Calculated properties

When an O atom (bonded to 1 In and 2 Ga; 1.68 Å from the defect) at interstitial H (charge +1; as a hydroxyl; nearest metals In at 2.6 Å, In at 2.6 Å, In at 2.7 Å, Ga at 2.8 Å and Ga at 2.9 Å) in amorphous In-Ga-Zn oxide (In:Ga:Zn = 3:1:2) is calculated with DFT (r2SCAN) (remark: such values missed their lab check; a learned potential made the glass; the sign means little, as η is near 1), the ¹⁷O C_Q is 3.69 MHz and the electric field gradient asymmetry parameter is 0.91.
We ran DFT (r2SCAN) on an O atom (bonded to 1 In, 2 Ga and 1 Zn; 2.98 Å from the defect) at an O vacancy holding one H (charge -1; as H on metal; the missing O was bonded to 2 In and 1 Ga; nearest metals Ga at 1.7 Å, In at 2.1 Å, Zn at 2.7 Å, In at 3.4 Å and Zn at 3.5 Å) in amorphous In-Ga-Zn-O (In:Ga:Zn = 4:2:3) (remark: such values missed their lab check; a learned potential made the glass; it may ionize in a larger cell; metals trap two of the electrons, and in HSE06 such forms are almost never as stable as charge +1; includes a lasting rearrangement of the glass) and found that its ¹⁷O C_Q is -2.08 MHz and its electric field gradient asymmetry parameter is 0.72.
We ran DFT (r2SCAN) on an O atom (bonded to 3 Ga; 2.89 Å from the defect) at an O vacancy holding one H (charge +1; as H on metal; the missing O was bonded to 3 Ga; nearest metals Ga at 1.9 Å, Ga at 2.2 Å, Ga at 2.3 Å, Ga at 3.3 Å and Ga at 3.7 Å) in amorphous Ga2O3 (a-Ga2O3) (remark: such values missed their lab check; a learned potential made the glass) and found that its ¹⁷O C_Q is 5.55 MHz and its electric field gradient asymmetry parameter is 0.78.
When an O atom (bonded to 2 In and 1 Ga; 3.82 Å from the defect) at an O vacancy holding two H (charge 0; as two H on metals; the missing O was bonded to 3 In and 1 Ga; nearest metals Ga at 1.9 Å, In at 2.2 Å, In at 2.3 Å, In at 2.5 Å and In at 3.4 Å) in a-In-Ga-O (cation ratio In:Ga = 2:1) is calculated with DFT (r2SCAN) (remark: such values missed their lab check; a learned potential made the glass), the ¹⁷O C_Q is 5.19 MHz and the electric field gradient asymmetry parameter is 0.25.